| Crystal | Symmetry | Case | Theory | Remark | Result |
|---|---|---|---|---|---|
| Cd2MgSe2S | Cmc21, no. 36 | Zn_i center | r²SCAN+rVV10 | - | binding energy of a single interstitial Zn atom -2.10 eV; voltage on addition of one Zn atom -1.05 V; relaxation volume of one Zn interstitial 15.4 Å^3; net spin moment change of the simulation cell after inserting one zinc atom 0.00 μB |
| Hg2SnSiP4 | I-4 | interstitial Zn | r2SCAN | with one Sn atom pushed out of its site, with the framework broken | binding energy of a single interstitial Zn atom -1.80 eV |
| BaCu10P4 | C2/m | interstitial Zn | r2SCAN | with one Cu atom pushed out of its site, with the framework broken | binding energy of a single interstitial Zn atom -0.35 eV |
| Al4HfC4 | P-3m1, no. 164 | Zn_i center | r2SCAN | - | binding energy of a single interstitial Zn atom -1.76 eV; voltage on addition of one Zn atom -0.88 V; relaxation volume of one Zn interstitial 8.6 Å^3; net spin moment change of the simulation cell after inserting one zinc atom 0.00 μB |
| IrLaO3 | Pnma, no. 62 | Zn_i center | r2SCAN | with the framework broken | binding energy of a single interstitial Zn atom -2.52 eV |
| diniobium trioxide (Nb2O3) | C2/c, no. 15 | Zn_i center | r2SCAN | - | binding energy of a single interstitial Zn atom -3.83 eV; voltage on addition of one Zn atom -1.92 V; relaxation volume of one Zn interstitial 12.9 Å^3; net spin moment change of the simulation cell after inserting one zinc atom 0.00 μB |
| MnCo4Ba5O14 | P21, no. 4 | Zn_i center | r²SCAN+U | - | binding energy of a single interstitial Zn atom 1.13 eV; voltage on addition of one Zn atom 0.56 V; relaxation volume of one Zn interstitial 14.2 Å^3; net spin moment change of the simulation cell after inserting one zinc atom -2 μB |
| SrLaNi8B2 | P6/mmm | interstitial Zn | r2SCAN | with one Ni atom pushed out of its site, with the framework broken | binding energy of a single interstitial Zn atom -0.82 eV |
| ordered Hg0.2Cd0.8S | R3m, no. 160 | Zn_i center | r²SCAN+rVV10 | with the framework broken | binding energy of a single interstitial Zn atom -0.57 eV |
| Zr8C3N2 | C2/m | interstitial Zn | r2SCAN | - | binding energy of a single interstitial Zn atom -1.86 eV; voltage on addition of one Zn atom -0.93 V; relaxation volume of one Zn interstitial 15.5 Å^3; net spin moment change of the simulation cell after inserting one zinc atom 0.00 μB |
| Cu5Ge2 | Cmcm, no. 63 | Zn_i center | r2SCAN | with one Cu atom pushed out of its site, with the framework broken | binding energy of a single interstitial Zn atom -0.18 eV |
| Fe7Ni5 | Cmmm | interstitial Zn | r2SCAN | with the framework broken | binding energy of a single interstitial Zn atom -3.31 eV |
| Hf8N5 | P-4m2, no. 115 | Zn_i center | r2SCAN | - | binding energy of a single interstitial Zn atom -2.71 eV; voltage on addition of one Zn atom -1.35 V; relaxation volume of one Zn interstitial 14.1 Å^3; net spin moment change of the simulation cell after inserting one zinc atom 0.00 μB |
| inverse spinel dizinc stannate | Imma, no. 74 | Zn_i center | r2SCAN | may include the filling of a band | binding energy of a single interstitial Zn atom -2.27 eV; voltage on addition of one Zn atom -1.14 V |
| TaLiO2 | P63/mmc, no. 194 | Zn_i center | r2SCAN | - | binding energy of a single interstitial Zn atom -7.62 eV; voltage on addition of one Zn atom -3.81 V; relaxation volume of one Zn interstitial 24.2 Å^3; net spin moment change of the simulation cell after inserting one zinc atom 0.00 μB |
| monoclinic tridymite (silicon(IV) oxide) | Cc, no. 9 | Zn_i center | r2SCAN | - | binding energy of a single interstitial Zn atom -1.97 eV; voltage on addition of one Zn atom -0.99 V; relaxation volume of one Zn interstitial 36.5 Å^3; net spin moment change of the simulation cell after inserting one zinc atom 0.00 μB |